Computed values

Formula, Symmetry, Case, Functional, Remark, Result
FeBi2F8, C2/m, "(010) surface, 11.0 Å film", HISS, -, calculated band gap 4.19 eV
sodium hexafluorobismuthate, R-3, "magnesium-on-sodium substitution (MgNa), 1 in 4", HSE06, "doubtful: a missing or small moment may come from starting with too little spin, or none", calculated HOMO-LUMO gap 0.000 eV; net μ_spin per cell 0.000 μ_B; largest on-site spin moment 0.000 μ_B
ScCuGa, Pnma, -, AM05, doubtful: it includes the strain energy of another functional's geometry, formation energy from the elements -0.53 eV per atom
YZrN2, R-3m, "Ti substituting for Zr, 1 in 7", r2SCAN, -, substitution energy 0.74 eV
Ir3Rh, P63/mmc, "(0001) surface plane, 11.0 Å film", BLYP, doubtful: it includes the strain energy of another functional's geometry, γ_surf 1.40 J/m²
La2Mo2O7, I41/amd, -, PBEsol, -, density of states N(E) averaged over approximately E_F ± 0.4 eV 0.310 states/eV per atom; spin polarization near the Fermi level 80.54 %; largest on-site spin moment 1.261 μ_B
A-type gadolinium(III) oxide, -, "(11-20) surface plane, 3.7 Å film", PBEsol, -, ionization energy 4.32 eV
Ni3CuAl2, P4/mmm, "neutral Ni vacancy (next to 4 Al, 4 Cu and 6 Ni), 24-atom cell", HSE06, "doubtful: the average over energy may be far from the value at the Fermi level itself, and can even change the other way", density of states N(E) averaged over approximately E_F ± 0.4 eV 0.310 states/eV per atom
Mg2Cd3Se2Te3, Cm, -, BEEF-vdW, doubtful: it includes the strain energy of another functional's geometry, formation energy from the elements -0.73 eV per atom
InB4Sb5, Imm2, "(1 0 0) surface plane, 7.5 Å film", PBEsol, -, ionization energy 4.96 eV
Ta2AlC MAX phase, -, "antimony-on-tantalum substitution (SbTa), 1 in 16", HSE06, -, substitution energy 5.51 eV
Sr2Rh, Fm-3m, "(1 1 0) surface plane, 10.2 Å film", r2SCAN+D3(BJ), -, γ_surf 0.74 J/m²
SrAg2Zn, R3m, "(11-20) surface, 4.5 Å film", HSE06, -, calculated band gap 0.00 eV
Ba2In7Al, P-4m2, "neutral antisite indium on the aluminum sublattice (InAl), 40-atom cell, from the pure elements", SevenNet-0 (machine-learned potential), -, formation energy E_f -0.36 eV
Ag2AlGaS4, C2, -, r2SCAN, -, V/N 21.3 Å³ per atom
In2TeSe, P-3m1, "sheet, 2 layers", TASK, -, directionally averaged hole effective mass (harmonic mean) 2.682 m₀
MnAu2Ag, I-4m2, -, TASK, -, calculated band gap 0.00 eV
BaPt2InSn, P21/m, "(0 1 0) surface plane, 9.3 Å film", r2SCAN+SOC, -, WF 3.59 eV
α-silver gallate, -, "gold-on-gallium substitution (AuGa), 1 in 7", PBEsol+SOC, -, net μ_spin per cell 1.953 μ_B; largest on-site spin moment 0.773 μ_B; maximum absolute site-resolved orbital moment m_orb 0.272 μ_B
MnGaGe, P4/nmm, "titanium-on-manganese substitution (TiMn), 1 in 8", PBEsol, -, substitution energy -0.54 eV
BaSbSe2F, P21/c, -, EV93, "doubtful: differences from other cells or methods may come from unequal k-meshes, smearings or other settings", directionally averaged hole effective mass (harmonic mean) 2.132 m₀
Rb2AsP2, Fmmm, "neutral Rb vacancy (8-fold site), 50-atom cell", HSE06, -, calculated widest gap in the density of states around E_F 1.083 eV; largest on-site spin moment 0.046 μ_B
Y2Pt5Cu5, Pmmm, "neutral antisite copper on the yttrium sublattice (CuY) (18-fold site), 24-atom cell", LDA, -, density of states N(E) averaged over approximately E_F ± 0.4 eV 0.456 states/eV per atom
PdNi2Au3Sn6, P-3m1, "(10-10) surface plane, 10.7 Å film", HSE06, doubtful: it includes the strain energy of another functional's geometry, γ_surf 0.90 J/m²
MgAgInSe2S, Cm, -, r2SCAN, -, compression modulus 53 GPa
IrCo4Ni3, P3m1, -, PBEsol, -, V/N 11.1 Å³ per atom
ZrCuGe, Pnma, "(0 0 1) surface plane, 7.3 Å film", r2SCAN, -, γ_surf 2.14 J/m²
Fe6Al2GaB6, C2/m, -, r2SCAN, -, mean nearest-neighbour (NN) distance of aluminum for a coordination number of 2 2.246 angstrom; mean nearest-neighbour (NN) distance of gallium for a coordination number of 2 2.262 angstrom
Ba4ZnO, Cmcm, -, r2SCAN, -, a-axis lattice constant 10.49 angstrom; unit-cell parameter b 9.412 angstrom; lattice constant c 10.88 angstrom; D_calc 3.899 g/cc; mean nearest-neighbour (NN) spacing 2.662 angstrom; minimum atomic pair distance r_min 2.501 angstrom
YAuIn, P31m, "neutral antisite yttrium on the indium sublattice (YIn), 27-atom cell", r2SCAN+SOC, -, density of states N(E) averaged over approximately E_F ± 0.4 eV 0.413 states/eV per atom
In5Ga3P4As4, R3m, "neutral phosphorus monovacancy (VP) (site 1 of 4), 48-atom cell", r2SCAN, -, largest on-site spin moment 0.089 μ_B
PtNiF2, R-3m, "(11-20) surface plane, 4.2 Å film", PBEsol, -, WF 5.02 eV